DFT results

PBEsol predicts that Li6Cu4P5 (I-4) (wavelength: 633, thickness: 10) has a polarised reflectance contrast ΔR at 633 nm of 0 points and a red-green coordinate a* minus yellow-blue coordinate b* of -68.
PBEsol gives ScHfN$_{2}$ (scandium hafnium nitride) (R$\bar{3}$m) (wavelength: 633, thickness: 10) a polarised reflectance contrast ΔR at 633 nm of 3 points.